Calculated properties

Within AM05, VHfSi₂O₇ (C2) is found to have a volume of 11.5 Å³/atom.